DFT results

crystal; system; theory; remark; Zn 1s binding energy shift without final-state effects, relative to the Zn average in the defect-free film [eV]; initial-state Zn 1s core-level binding energy shift relative to the same atom in the defect-free structure [eV]
InGaZnO4 (amorphous); "Zn atom (bonded to 4 O; 3.50 Å from the defect) at interstitial H (charge -1; as H on metal; nearest metals Zn at 1.7 Å, Zn at 1.7 Å, Ga at 2.2 Å, In at 2.8 Å and In at 3.0 Å)"; r2SCAN; "not checked against measurements; a learned potential made the glass; usually not the lowest form at this charge; without the cell's charged background, about 0.2 eV higher per unit of positive charge; with the core hole its sign may differ"; -0.17; -0.07